SrMoO3 (P4/mmm) was studied in r2SCAN+U, where its first-neighbor distance r(Mo–O) equals 1.95 Å and its first-neighbor distance r(Sr–O) equals 2.82 Å. C on Sb's site in CdGaSbSe (R3m) (in the growth that favours it most) was studied in r2SCAN+rVV10 with HSE06 band edges, where its defect formation energy at the valence band maximum (q = 0) equals 2.82 eV and its defect formation energy at the valence band maximum (q = -1) equals 2.85 eV. A (001)-oriented surface of Ga5Fe (I4/mcm, no. 140) (Ga-terminated, with 2 Ga beneath) was studied in r2SCAN meta-GGA, where its work function Φ equals 4.4 eV. A (001)-oriented surface of CoLa2C (Immm, no. 71) (La-terminated, with CoC beneath) was studied in r2SCAN+rVV10, where its work function Φ equals 3.1 eV. A (110)-oriented surface of GaAgTeSe (Cc, no. 9) (Ag-terminated, with Te and Ag beneath, from the bulk band edges) was studied in HSE06 hybrid DFT, where its E_vac − E_VBM equals 5.3 eV. The (V_O + V_O) complex in hexagonal lanthanum oxide (P-3m1, no. 164) was studied in r2SCAN meta-GGA, where its trap level E_t − E_v (3-/4-) equals 4.28 eV. A (0001)-oriented surface of vanadium aluminum carbide MAX phase (P6_3/mmc, no. 194) (Al-terminated, with V beneath) was studied in r2SCAN meta-GGA, where its work function Φ equals 4.2 eV. F_O in ilmenite-type lithium niobate was studied in r2SCAN with HSE06 band edges, where its spectral width of the emission at room temperature (h⁺ capture, initial q = 0) equals 0.73 eV. A statistically disordered mixed crystal of Bi1.5Ca0.5Ru2O7 (Fd-3m, no. 227) was studied in r2SCAN meta-GGA, where its ΔE_f equals -1.4 eV per atom. Within DD-RSH-CAM, a vanadium atom occupying a lanthanum lattice site in rhombohedral lanthanum oxyfluoride (remark: further charges may be stable) is found to have a trap level E_t − E_v (-/2-) of 6.25 eV, a trap depth E_c − E_t (-/2-) of 1.29 eV, a trap level E_t − E_v (2-/3-) of 6.86 eV and a trap depth E_c − E_t (2-/3-) of 0.68 eV. Within r2SCAN with HSE06 band edges, Cu_Zn in AlZn2CuS4 (I-42m, no. 121) (remark: further charges may be stable) is found to have a trap level E_t − E_v (0/-) of 1.09 eV and a trap depth E_c − E_t (0/-) of 1.99 eV. Within r2SCAN+rVV10, a (10-1)-oriented surface of Bi3AsSe3 (P2_1/m, no. 11) (Se-terminated, with Se and Bi beneath) is found to have an E_surf of 0.3 J m⁻². Within r2SCAN+rVV10, a (10-1)-oriented surface of In6Se7 (P2_1/m, no. 11) (Se-terminated, with Se and In beneath) is found to have a mean tensile surface stress (τ_11 + τ_22)/2 of 0.0 N/m. A statistically disordered mixed crystal of La2SnZrO7 (Fd-3m, no. 227) was studied in r2SCAN meta-GGA, where its ΔE_f equals -3.3 eV per atom. Sn vacancy in Cu2MgSnS4 (I-42m) was studied in r2SCAN with HSE06 band edges, where its number of singly occupied orbitals in the +2 charge state equals 0.00, its number of singly occupied orbitals in the +1 charge state equals 1 and its number of singly occupied orbitals in the -2 charge state equals 2. Within r2SCAN meta-GGA, a (001)-oriented surface of Au2LaF8 (I422, no. 97) (terminated by half a layer of Au, with 4 F beneath) is found to have a mean tensile surface stress (τ_11 + τ_22)/2 of -1.5 N/m. V_P in AuK2P (Cmcm, no. 63) (growth conditions most conducive to defect formation) was studied in r2SCAN+rVV10 with HSE06 band edges, where its defect formation energy at the valence band maximum (q = +1) equals -0.01 eV and its defect formation energy at the valence band maximum (q = 0) equals 1.45 eV. Er on Au's site in K5AuP2 (P63/mmc) was studied in r2SCAN+rVV10 with HSE06 band edges (remark: 4f levels left out), where its trap level E_t − E_v (+/0) equals 0.76 eV and its trap depth E_c − E_t (+/0) equals 0.47 eV. Within r2SCAN meta-GGA, a (100)-oriented surface of Pb5Zr2Ti3O15 (PZT 40/60) (Pmm2, no. 25) (Zr2Ti3O10-terminated, with Pb5O5 beneath and, on the other side, Pb5O5-terminated, with Zr2Ti3O10 beneath) is found to have an averaged surface energy E_surf of 0.79 J m⁻² and a directionally averaged mean tensile surface stress f of 1.7 N/m. Within r2SCAN with HSE06 band edges, Mg_i in ZnInGaO4 (indium gallium zinc oxide) (R3m, no. 160) (remark: further charges may be stable) is found to have a trap level E_t − E_v (2+/+) of 2.90 eV, a trap depth E_c − E_t (2+/+) of 0.11 eV and a trap depth E_c − E_t (+/0) of 0.03 eV. Within r2SCAN+rVV10, TiUSe4 (P2/m, no. 10) is found to have a magnitude of m_s(U) with SOC of 1.68 μ_B, a magnitude of m_s(Ti) with SOC of 0.26 μ_B and a net spin magnetisation including spin-orbit coupling of 1.90 μB per formula unit. Mo on V's site in V2O5 (Cc) (site 4a at 0.2 0.27 0.71) was studied in r2SCAN with HSE06 band edges (remark: further charges may be stable), where its number of singly occupied orbitals in the +1 charge state equals 0.00 and its number of singly occupied orbitals in the 0 charge state equals 1. Neutral V_Ru in Ga2Ru2YLa (P-3m1, no. 164) (Ru-rich conditions) was studied in r2SCAN meta-GGA (remark: Another defect let the crystal relax to a form that is 5 meV per atom lower, so the crystal may be unstable, though in a metal so small a gain may come from the sampling of k-points), where its formation energy of the unrelaxed defect equals 0.61 eV and its total magnetic moment change ΔM equals 0.0 μ_B. Within r2SCAN meta-GGA, a (102)-oriented surface of Al2CuAgSe4 (I-42m, no. 121) (Se-terminated, with AgCuAl2Se2 beneath) is found to have a mean tensile surface stress (τ_11 + τ_22)/2 of 0.6 N/m.